First-principles data

Crystal & Case & Theory & Remark & E_seg of Ga from mid-film, negative = favorable [eV per Ga] \\
\hline
freestanding (1̄11)-oriented monoclinic ZrO₂ (P21/c) thin film with a thickness of 6 cation layers & Zr-site Ga doping in the second metal layer, 2 Ga and 1 vacant O site per 44 Å² of film, uncapped & r2SCAN on r2SCAN+rVV10 geometries & the same calculation in r2SCAN+rVV10 missed its lab check & -0.255 \\